Ni5GaSe2, neutral Se-on-Ga antisite in a sheet, 32-atom cell | r²SCAN | theoretical gap between filled and empty levels 0.000 eV
Al3Ga5As7Sb (space group Pm), point defect Vac_As^{0} (site 4 of 7), calculated in a cell of 32 atoms | LDA (remark: doubtful) | net spin moment of the cell 0.000 μB | largest spin moment on one atom 0.000 μB
Al6As5Sb (space group Pmm2), neutral Al vacancy (site 3 of 4), 72-atom cell, from the pure elements | PET-OMat-S (machine-learned potential) | defect formation energy 3.58 eV
CeTi2O6 (cerium titanium oxide) (space group P-31m), (11-20) slab, thickness t = 5.1 Å | r2SCAN+rVV10 | electron affinity 5.36 eV
intermetallic V2MoFe (space group Fm-3m), point defect Ru_Fe, sublattice concentration 1/8 | GGA-PBEsol | density of states within about 0.4 eV of the Fermi level 0.772 states/eV per atom
Nb5Pd4As4 (niobium palladium arsenide) (space group I4/m), (110) slab, thickness t = 22.2 Å | GGA-PBEsol | surface energy 1.60 J/m²
BeK2GeCl6 (space group R3) | GW (G₀W₀@PBE) | theoretical band gap 6.23 eV
Sc2BiO (scandium bismuth oxide) (space group P4/nmm), point defect O_i^{0}, calculated in a cell of 32 atoms | GGA-PBEsol | density of states within about 0.4 eV of the Fermi level 0.406 states/eV per atom
intermetallic Ta4NbW5 (space group P4/mmm) | r²SCAN | density of states within about 0.4 eV of the Fermi level 0.734 states/eV per atom
Ag2SbBS4 (space group Pmn2_1), point defect Vac_S^{0} (site 1 of 3), calculated in a cell of 32 atoms | PBE0-1/3 | theoretical widest gap near the Fermi level 2.427 eV | theoretical gap between filled and empty levels 2.427 eV
Ti6RuCu5 (space group Cmm2), (010) surface, 6.5 Å film | r²SCAN | mean distance to the nearest neighbour 2.487 Å | distance between the film's outermost nuclei 4.369 Å | shortest distance between two atoms 2.383 Å
intermetallic LuPtSn (space group P31m), point defect Pt_Sn^{0}, calculated in a cell of 27 atoms | GGA-PBEsol | density of states within about 0.4 eV of the Fermi level 0.453 states/eV per atom
intermetallic ZrGa2Al (space group I-4m2), point defect Vac_Zr^{0}, calculated in a cell of 36 atoms | HSE | density of states within about 0.4 eV of the Fermi level 0.267 states/eV per atom
TiS2 (titanium sulfide) (space group I4_1/amd), point defect Sb_Ti, sublattice concentration 1/8 | GGA-PBEsol | lattice constant a 6.899 Å | lattice constant c 9.714 Å | mean distance from the doped site to its 6 nearest neighbours 2.552 Å | change in volume per atom 3.985 %
intermetallic Ag2Sn (space group P-62m), point defect Cd_Ag (13-fold site), sublattice concentration 1/18 | GGA-PBEsol | substitution energy 0.19 eV
CaLaAgTe3 (calcium lanthanum silver telluride) (space group P2_1/m) | r²SCAN | hole mass (harmonic mean over directions) 0.449 m_e | shear modulus (Hill average) 21.07 GPa | Young's modulus (Hill average) 53.64 GPa | Poisson's ratio (Hill average) 0.273 | longitudinal speed of sound in a polycrystal 3.406 km/s | transverse speed of sound in a polycrystal 1.904 km/s
intermetallic Y3RhZn2 (space group P4/mmm), point defect Pt_Rh, sublattice concentration 1/4 | r²SCAN | lattice constant a 3.513 Å | lattice constant c 10.59 Å | mean distance from the doped site to its 8 nearest neighbours 3.001 Å | change in volume per atom 0.390 %
BiSb2GaSe6, point defect Se_Sb^{0} (6-fold site) in a sheet, calculated in a cell of 20 atoms | GGA-PBEsol | theoretical widest gap near the Fermi level 0.319 eV | theoretical gap between filled and empty levels 0.000 eV
CaO2 (calcium oxide) (space group C2/c), (010) slab, thickness t = 7.1 Å | LDA | electron affinity 1.90 eV
LaYAsSb (space group R3m), (11-20) surface, 8.6 Å film | HSE (remark: doubtful: it includes the strain energy of another functional's geometry) | surface energy 1.09 J/m²
AlVO4 (aluminum vanadium oxide) (space group F-43m), point defect P_O, sublattice concentration 1/16 | r²SCAN | net spin moment of the cell 1 μB | largest spin moment on one atom 0.460 μB
Hf3Ti2Se8Te2, sheet | GGA-PBEsol | work function 5.13 eV
Pt4S3Se5, point defect Sb_Pt (site 3 of 4) in a sheet, sublattice concentration 1/12 | HSE (remark: doubtful) | work function 4.48 eV
intermetallic Ni7Al3 (space group C2/m), (010) slab, thickness t = 3.6 Å | WC | theoretical band gap 0.00 eV